[HSE06-D3//r2SCAN+rVV10] HNMe2 adsorbed on bare amorphous InGaZnO4, molecular adsorbate, areal density 0.86 nm⁻² (remark: not checked against measurements; one small patch, and a learned potential made the glass): adsorption energy (negative if bound) = -1.88 eV
[r2SCAN molecular dynamics] bare Pt(111), one impact of a neutral 6.8 eV Xe atom, incident at 45° from the normal, on a line that passes 1.59 Å from Pt at the top and 1.69 Å from Pt at the top, slab at 0 K, depths below the host's highest atom, negative above it (remark: one trajectory, not a mean): kinetic energy of the slab (at 395.2 fs) = 1.25 eV
[r2SCAN+rVV10] ZnTe (F-43m), Co on Zn's site: distance from the Co atom to its nearest neighbour, Te (charge 0) = 2.60 Å, displacement of the Co atom from the lattice site (charge 0) = 0.05 Å, distance from the Co atom to its nearest neighbour, Te (charge -1) = 2.56 Å, displacement of the Co atom from the lattice site (charge -1) = 0.10 Å
[HISS] monoclinic HfO2 (P21/c), P on Hf's site, net spin 1 μB at charge 0 and 0 μB at charge -1 (remark: one charge is never the lowest (negative U); such values missed their lab check): relaxation energy (charge 0, from the geometry of charge -1) = 1.39 eV, Huang Rhys factor (charge 0, from the geometry of charge -1) = 28, effective phonon energy (charge 0, along the 0/-1 configuration coordinate) = 45 meV, relaxation energy (charge -1, from the geometry of charge 0) = 1.52 eV, Huang Rhys factor (charge -1, from the geometry of charge 0) = 30, effective phonon energy (charge -1, along the 0/-1 configuration coordinate) = 46 meV
[HSE06 (partly with r2SCAN force constants) + T-matrix and Boltzmann transport] 4H-SiC (P63mc), point defect Al_C, 4H polytype, hexagonal carbon site, q = +1, 2 unpaired spins, without phonon-carrier scattering, defect density 1e20 cm⁻³, orientation-averaged (remark: the same calculation in r2SCAN missed its lab check on dopants that give free carriers; the defect's scattering is probably a little low; leaves out scattering by the defect's spin or reorientation; from a small supercell, whose images affect the defect strongly): lattice thermal conductivity at 300 K (with only the defect's force-constant change) = 181 W/(m K)
[rev-vdW-DF2//r2SCAN+rVV10] amorphous SiO2 bearing 4.1 Si-CH3 per nm², with adsorbed Si2H6, molecular adsorbate, areal density 0.69 nm⁻² (remark: not checked against measurements; one small patch, and a learned potential made the glass): adsorption energy (negative if bound) = -0.42 eV
[r2SCAN] Σ9(111)/(-1-15)[1-10] asymmetric tilt grain boundary of fcc iridium (remark: not checked against measurements): work of separation = 4.22 J/m²
[LAK + defect scattering theory] cubic Ag (Fm-3m), point defect F_Ag: residual resistivity in the dilute limit = 4.32 μΩ cm per at.%
[a collision-limit estimate on CCSD(T)//PBE0-D3(BJ)] gas-phase reaction Fe(CO)4(OH2) → Fe(CO)3(OH2) + CO (remark: not checked against measurements; a ground state's spin is unsure; a large T1 diagnostic; the program warned about an electronic state): log10 of an upper bound on the high-pressure rate constant in s⁻¹ (200 °C) = 6.4, log10 of an upper bound on the high-pressure rate constant in s⁻¹ (300 °C) = 8.6, log10 of an upper bound on the high-pressure rate constant in s⁻¹ (400 °C) = 10.2
[transition-state theory on ωB97M-V//r2SCAN+rVV10] amorphous Si3N4, surface groups: 4.3 NH2/nm² + 4.3 NH/nm², reaction [CH3O3S]* + Ru(tmm)(CO)3 → [CH3O3S]Ru(tmm)(CO)2* + CO (Ru(tmm)(CO)3 = tricarbonyl(trimethylenemethane)ruthenium) at a full inhibitor layer of methanesulfonic acid (bound by MeSO3H + NH2* → CH3SO3* + NH3; 3.4 per nm²), less one molecule per cell,, in-plane cell area 1.16 nm², pressure of the gas 10 Pa (remark: not checked against measurements; an unconfirmed saddle; its edge-sharing tetrahedra may be unusually reactive; one patch of a glass that a learned potential made; the slab has a lower form; with estimated vibrations): log10 of the net rate per site in s⁻¹, ignoring competing reactions (150 °C) = -13.8, log10 of the net rate per site in s⁻¹, ignoring competing reactions (250 °C) = -11.2, log10 of the net rate per site in s⁻¹, ignoring competing reactions (350 °C) = -9.4
[RPBE//rev-vdW-DF2] dissociation of adsorbed CH3CH(CH3)CH3 into CH3CH(CH2)CH3* and H* on Al-terminated Al3Ti(110) (remark: not checked against measurements): reaction energy (each species adsorbed separately) = 0.81 eV
[r2SCAN+rVV10] bare (0001) face of ruthenium, reaction C3H8ClSi* + H2 → SiMe3Cl + H* at a full inhibitor layer of chlorotrimethylsilane (bound by SiMe3Cl → SiC3H8Cl* + ½ H2; 1.9 per nm²), surface cell area 1.57 nm² (remark: this method missed its lab check on layers' densities and losses; a barrierless path may exist; a higher saddle may lie on the way; some of the layer's molecules broke further as it was packed; the reference surface relaxed to a lower form; the surface rearranged as it relaxed): transition-state energy (relative to the separated reactants) = 0.37 eV
[r2SCAN+rVV10] TaF5 on an initially clean (010) face of NiSi, orthorhombic Pnma cell, shortest axis b, molecular adsorbate, areal density 0.89 nm⁻² (remark: partly dissociated, with a bond stretched by over 18%; the thin slab distorts; at best metastable, as a reacted form is lower in r2SCAN+rVV10): deformation energy of the surface = 0.23 eV, deformation energy of the adsorbate = 3.01 eV, interaction energy of the deformed adsorbate and surface = -4.82 eV, nonlocal dispersion term of the adsorption energy = -0.43 eV, zero-point energy change on adsorption = 0.01 eV, highest harmonic wavenumber of the adsorbate = 706 cm-1
[RPBE-D3//r2SCAN+rVV10] O2 on a free-standing WS2 monolayer, molecular adsorbate, areal density 0.72 nm⁻² (remark: not checked against measurements): adsorption energy (negative if bound) = -0.10 eV
[r2SCAN] amorphous mixed oxide of indium, gallium and zinc in the atomic proportions 1:1:4, In atom (bonded to 6 O; 3.64 Å from the defect) at an O vacancy (charge 0; the missing O was bonded to 1 Ga and 2 Zn; nearest metals Zn at 1.5 Å, Ga at 1.6 Å, Zn at 1.8 Å, Zn at 3.4 Å and In at 3.6 Å) (remark: such values missed their lab check, which had only other elements; a learned potential made the glass): quadrupole coupling C_Q of ¹¹⁵In = -168 MHz, field-gradient asymmetry η = 0.44
[CCSD(T)//ωB97X-D3(BJ)] gas-phase ion-pair formation e⁻ + LaEtCl2 → LaCl2⁺ + C2H5⁻ + e⁻ (remark: not checked against measurements): thermochemical threshold energy at 0 K = 8.90 eV
[r2SCAN-D4//PBE0-D3(BJ)] the gas-phase reaction Al(tBu)3 + HF → Al(tBu)2F + isobutane (remark: not checked against measurements; the reactants first form a complex; the barrier from the reactants' complex may be much higher): activation enthalpy at 298 K (one step, from separated reactants) = -41.8 kJ/mol
[LAK on r2SCAN geometries] amorphous mixed oxide of indium, gallium and zinc in the atomic proportions 2:2:1, O atom (bonded to 1 In and 2 Ga at 1.85 to 2.15 Å), defect-free, melt-quenched sample 7 (remark: such values missed their lab check; a learned potential made the glass): quadrupole coupling C_Q of ¹⁷O = 4.88 MHz
[r2SCAN+rVV10] Zr(NMe2)4 adsorbed on TiN(111), with a full layer of O in the places of the next N, and H on one O in three, coverage 0.62 per nm², reacted: ZrC8H26N4 (with H2 from the surface, on O) (remark: not checked against measurements; an idealized termination; other products may be lower): reactive adsorption energy from the gas (negative if exothermic) = -3.80 eV
[r2SCAN] amorphous In-Zn oxide (In:Zn = 1:1), O atom (bonded to 3 In and 1 Zn; 2.50 Å from the defect) at an O vacancy (charge +2; the missing O was bonded to 4 In; nearest metals In at 2.1 Å, In at 2.3 Å, In at 2.6 Å, In at 2.7 Å and Zn at 3.0 Å) (remark: such values missed their lab check; a learned potential made the glass; includes a lasting rearrangement of the glass): quadrupole coupling C_Q of ¹⁷O = 2.49 MHz, field-gradient asymmetry η = 0.36
[PBEsol] tetragonal (P42/nmc) ZrO2 with Ca on 3.12% of the cation sites and compensating vacancies on 1.56% of the O sites, clamped to the polar phase's (111) plane at -3% biaxial strain, in its own lowest orientation, one quasi-random Zr31CaO63 cell (remark: the same calculation in r2SCAN+rVV10 missed its lab check; the tetragonal cell is distorted, and is tetragonal only on average): mean static permittivity (at fixed strain) = 37.0, static permittivity normal to the film (at fixed strain, with its fourfold axis at about 55° to the film's normal) = 46.1, lowest principal static permittivity (at fixed strain) = 18.2, middle principal static permittivity (at fixed strain) = 36.5, highest principal static permittivity (at fixed strain) = 56.4
[PBEsol on r2SCAN geometries] an extra Pt atom in amorphous Pd78Cu6Si16, relaxed from the largest voids, mean over sites (remark: not checked against measurements; a learned potential made the glass): solution energy (against bulk Pt) = 0.34 eV
[B2GP-PLYP-D3(BJ)//ωB97X-D3(BJ)] gaseous triaz, name: the neutral radical of the 1,3-diisopropyltriazenido ligand: adiabatic ionization energy = 6.20 eV, adiabatic electron affinity = 2.00 eV
[PBEsol] bare Si(001) slab with the (2×1) reconstruction, band of the Si-H stretch of SiH bonded to three Si (one mode per cell) at the reacting site after the step SnH4(g) → SnH3* + H* (at the two atoms of one dimer (bare Si and bare Si)), 2.4 nm² surface cell (remark: not checked against measurements; the product may have lower forms): infrared intensity (per cell, field normal to the surface) = 7.2 km/mol
[LAK on r2SCAN geometries] amorphous mixed oxide of indium, gallium and zinc in the atomic proportions 1:2:1, O atom (bonded to 1 In and 3 Ga at 1.91 to 2.58 Å), defect-free, melt-quenched sample 3 (remark: such values missed their lab check; a learned potential made the glass): quadrupole coupling C_Q of ¹⁷O = 4.62 MHz
[r2SCAN+rVV10//rev-vdW-DF2] CoCl adsorbed on the Si-precovered (15.4 nm⁻²), Co/Si-terminated (100) surface of CoSi, supercell area of 1.56 nm² (remark: the same calculation in rev-vdW-DF2 missed its lab check on clean surfaces; the surface itself rearranges; the layer rearranges into a higher form than its reference, and a lower one may exist; an adsorbed state may be short-lived; the layer is metastable; the slab's lower magnetic state isn't used): formation energy (against Co(s), HCl(g) and H2(g)) = -0.87 eV
[scalar-relativistic LDA] an isolated pair of neutral B and Hg atoms, lowest electronic state found, classical scattering by the repulsive part of the potential, by centre-of-mass energy (remark: not checked against measurements): momentum-transfer cross section (at 100 eV) = 2.71 Å², momentum-transfer cross section (at 300 eV) = 1.59 Å², momentum-transfer cross section (at 1000 eV) = 0.770 Å², momentum-transfer cross section (at 3000 eV) = 0.349 Å²
[r2SCAN] amorphous In-Ga-Zn oxide (In:Ga:Zn = 1:4:1), Ga atom (bonded to 4 O; 3.26 Å from the defect) at interstitial H (charge -1; as a hydroxyl; nearest metals Ga at 2.4 Å, Zn at 2.5 Å, Zn at 2.5 Å, Ga at 2.8 Å and In at 3.0 Å) (remark: such values missed their lab check; a learned potential made the glass; it may ionize in a larger cell; metals trap two of the electrons, and in HSE06 such forms are almost never as stable as charge +1): quadrupole coupling C_Q of ⁷¹Ga = 24.2 MHz, field-gradient asymmetry η = 0.60
[ωB97X-D3(BJ)] gas-phase abstraction Cu(iPr-amd) + OH → Cu(CH3CH(CH3)NC(CH2)NCH(CH3)CH3) + H2O, iPr-amd: N,N'-diisopropylacetamidinate: Hirshfeld charge on the Cu in the first product = 0.37 e, O-H distance (new bond in the second product) = 0.96 Å, O-H Mayer bond order (new bond in the second product) = 1.00, Hirshfeld charge on the O in the second product = -0.33 e
[r2SCAN] amorphous mixed oxide of indium, gallium and zinc in the atomic proportions 3:2:1, O atom (bonded to 3 In and 1 Zn; 2.73 Å from the defect) at an O vacancy (charge 0; the missing O was bonded to 3 In and 1 Ga; nearest metals Ga at 1.4 Å, In at 1.8 Å, In at 2.3 Å, In at 2.9 Å and Ga at 3.7 Å) (remark: not checked against measurements; a learned potential made the glass; the structure isn't a minimum in HSE06; with the core hole its sign may differ): initial-state O 1s binding-energy shift (relative to its element's mean in the defect-free film) = 0.08 eV, initial-state O 1s binding-energy shift (relative to the same atom without the defect) = 0.13 eV
[LAK on r2SCAN geometries] amorphous mixed oxide of indium, gallium and zinc in the atomic proportions 5:1:3, O atom (bonded to 4 In; 2.78 Å from the defect) at interstitial H (charge -1; as a hydroxyl; nearest metals Ga at 2.4 Å, In at 2.4 Å, In at 2.7 Å, Ga at 2.9 Å and In at 2.9 Å) (remark: such values missed their lab check; a learned potential made the glass; the structure isn't a minimum in HSE06; metals trap two of the electrons, and in HSE06 such forms are almost never as stable as charge +1; includes a lasting rearrangement of the glass): quadrupole coupling C_Q of ¹⁷O = -1.34 MHz
[harmonic transition-state theory on RPBE//rev-vdW-DF2] reaction Mo(PhEt)* → Mo* + PhEt* on Mo(321), PhEt: ethylbenzene (remark: the barrier may be too low, as DFT didn't follow the whole path): log10 of the forward rate constant in s⁻¹ (200 °C) = 4.8, log10 of the forward rate constant in s⁻¹ (300 °C) = 6.3, log10 of the forward rate constant in s⁻¹ (400 °C) = 7.4, log10 of the backward rate constant in s⁻¹ (300 °C, per site at unit coverages) = 5.7